Simulation summary

the reaction CH3CH2I* → C2H5* + I* on Mo(110) precovered with 1.1 PhMe per nm², 1.75 nm² cell | r2SCAN+rVV10//rev-vdW-DF2 (remark: the same calculation in rev-vdW-DF2 missed its lab check on clean surfaces' barriers; further bonds break past the saddle) | activation barrier from the adsorbed reactant 0.13 eV | reverse activation barrier from the separately adsorbed products 2.49 eV
CH3CH(CH3)OH* dissociation into CH3CH(CH3)O* + H* on the Ru(0001) surface at an acac coverage of 2.5 nm⁻², 1.59 nm² cell, acac: acetylacetonate | RPBE//rev-vdW-DF2 (remark: the barrier may be too high, as the path starts above the reactants' lowest state; the reactant is unbound in this method, so this means little) | activation barrier from the adsorbed reactant 1.08 eV
reaction Rh(cod)(Cp)* → Rh(cod)* + (Cp)* on Rh(111) precovered with 1.3 (Cp) per nm², 1.57 nm² cell, cod: 1,5-cyclooctadiene | RPBE//rev-vdW-DF2 (remark: the path may rise further; only an estimate, as no saddle converged; the reactant is unbound in this method, so this means little) | activation barrier from the adsorbed reactant 0.50 eV
the reaction N2H4* → 2 NH2* on Ir(100) | RPBE//rev-vdW-DF2 | activation barrier from the adsorbed reactant 0.23 eV | energy of the transition state relative to the gas-phase reactant -0.81 eV